DFT results

With r²SCAN, we obtain for CaSiP2O8 (C2/c, no. 15) (uniaxial strain ∥ [001]: -2.4%) a longest distance from P to its first shell of neighbours of 1.553 Å and a mean transverse strain of 0.443 %. Calculations on In3GaPAs3 (Cm, no. 8) (under biaxial strain of +1% in the (001) plane) with r²SCAN yield a longest distance from P to its first shell of neighbours of 2.599 Å and a strain normal to the (001) plane of -0.852 %. Calculations on C2Cl4N3P (Cmcm) (at 1 GPa) with HSE06+D3 yield a longest distance from P to its first shell of neighbours of 1.607 Å and a change in volume of -8.605 %. With r²SCAN, we obtain for SbP (C2/m) (at 2 GPa) a longest distance from P to its first shell of neighbours of 2.193 Å and a change in volume of -5.824 %. Calculations on BaAu2P4 (Fddd, no. 70) with HSE yield a longest distance from P to its first shell of neighbours of 2.361 Å. With r²SCAN, we obtain for TaNb3As2P2 (Cm) (+1.5% biaxial strain in the (001) plane) a longest distance from P to its first shell of neighbours of 2.584 Å and a strain normal to the (001) plane of -1.217 %. With r2SCAN+rVV10, we obtain for Al3Ga4N4P3 (Imm2) (+1.5% uniaxial strain along [010]) a longest distance from P to its first shell of neighbours of 2.291 Å and a mean transverse strain of -0.410 %. Calculations on MoPO5 (C2/c) with r²SCAN yield a longest distance from P to its first shell of neighbours of 1.535 Å. With r2SCAN+D3(BJ), we obtain for C16H24B2P2 (P-1, no. 2) (at 2 GPa) a longest distance from P to its first shell of neighbours of 1.885 Å and a change in volume of -10.90 %. Calculations on InAlPAs (Pmm2, no. 25) (at 1.5 GPa) with GGA-PBEsol yield a longest distance from P to its first shell of neighbours of 2.527 Å and a change in volume of -2.030 %. With r²SCAN, we obtain for InGa6P4Sb3 (Cm, no. 8) (uniaxial strain ∥ [010]: +0.5%) a longest distance from P to its first shell of neighbours of 2.565 Å and a mean transverse strain of -0.103 %.